DFT results

Formula; Symmetry; Method; Result
Ta3Nb; Fm-3m; r²SCAN; "Im ε_inter at ħω = 0.5 eV 5.5; Im ε_inter at ħω = 0.75 eV 4.5; Im ε_inter at ħω = 1 eV 5.9; Im ε_inter at ħω = 1.25 eV 7.6; Im ε_inter at ħω = 1.5 eV 7.6; Im ε_inter at ħω = 2 eV 7.1"
Ir2ZrSn; P63/mmc; r²SCAN; "Im ε_inter at ħω = 3 eV 20; Im ε_inter at ħω = 5 eV 9.5"
TiNbPdAl; P4mm; r²SCAN; "Im ε_inter at ħω = 0.5 eV 76; Im ε_inter at ħω = 0.75 eV 57; Im ε_inter at ħω = 1 eV 43; Im ε_inter at ħω = 1.25 eV 38; Im ε_inter at ħω = 1.5 eV 35; Im ε_inter at ħω = 2 eV 23"
La2Te; Cmcm; r2SCAN+rVV10; "Im ε_inter at ħω = 3 eV 5.3; Im ε_inter at ħω = 5 eV 7.9"
TiPt₅Sb; P4/mmm; r²SCAN; "Im ε_inter at ħω = 3 eV 23; Im ε_inter at ħω = 5 eV 6.7"
HfNi₄Zn; F4̄3m; r²SCAN; "Im ε_inter at ħω = 3 eV 13; Im ε_inter at ħω = 5 eV 9.5"
LaPd₅Ge₂; Immm; r²SCAN; "Im ε_inter at ħω = 0.5 eV 67; Im ε_inter at ħω = 0.75 eV 48; Im ε_inter at ħω = 1 eV 37; Im ε_inter at ħω = 1.25 eV 31; Im ε_inter at ħω = 1.5 eV 24; Im ε_inter at ħω = 2 eV 19"
La₆Mg₅Zn; Cmmm; r²SCAN; "Im ε_inter at ħω = 0.5 eV 38; Im ε_inter at ħω = 0.75 eV 29; Im ε_inter at ħω = 1 eV 33; Im ε_inter at ħω = 1.25 eV 35; Im ε_inter at ħω = 1.5 eV 29; Im ε_inter at ħω = 2 eV 18"
ScAl₂Ge; I4/mmm; r²SCAN; "Im ε_inter at ħω = 3 eV 21; Im ε_inter at ħω = 5 eV 9.8"
SrAuGe₃; I4mm; r²SCAN; "Im ε_inter at ħω = 0.5 eV 36; Im ε_inter at ħω = 0.75 eV 29; Im ε_inter at ħω = 1 eV 30; Im ε_inter at ħω = 1.25 eV 21; Im ε_inter at ħω = 1.5 eV 19; Im ε_inter at ħω = 2 eV 18"
Rh3IrB3; R-3; r²SCAN; "Im ε_inter at ħω = 3 eV 14; Im ε_inter at ħω = 5 eV 9.8"
La₂PtAl₃; R3̄m; r²SCAN; "Im ε_inter at ħω = 3 eV 11; Im ε_inter at ħω = 5 eV 8.9"
SrNi₂Si; P6₃/mmc; r²SCAN; "Im ε_inter at ħω = 0.5 eV 5.6; Im ε_inter at ħω = 0.75 eV 3.4; Im ε_inter at ħω = 1 eV 4.4; Im ε_inter at ħω = 1.25 eV 9.2; Im ε_inter at ħω = 1.5 eV 13; Im ε_inter at ħω = 2 eV 10"
CaPdSi; Pnma; r²SCAN; "Im ε_inter at ħω = 0.5 eV 64; Im ε_inter at ħω = 0.75 eV 45; Im ε_inter at ħω = 1 eV 28; Im ε_inter at ħω = 1.25 eV 24; Im ε_inter at ħω = 1.5 eV 14; Im ε_inter at ħω = 2 eV 7.3"
La₃TiP₅; P6₃/mcm; r²SCAN; "Im ε_inter at ħω = 3 eV 11; Im ε_inter at ħω = 5 eV 11"
Pd₄Ga₃Si; R3; r²SCAN; "Im ε_inter at ħω = 0.5 eV 10; Im ε_inter at ħω = 0.75 eV 17; Im ε_inter at ħω = 1 eV 23; Im ε_inter at ħω = 1.25 eV 21; Im ε_inter at ħω = 1.5 eV 21; Im ε_inter at ħω = 2 eV 29"